First-principles data

Formula, Space group, Theory, Result
Rh₂SSc₂Te, "P-4m2, tetragonal", PBEsol+DMFT, largest local d moment surviving at long times in the paramagnet 0.028 μ_B; largest instantaneous d-shell moment m_inst 1.116 μ_B
CHf₃N, "R3m, rhombohedral", MACE-MPA-0 (machine-learned potential), softest optical mode frequency at q = 0 (negative if unstable) 81.21 cm-1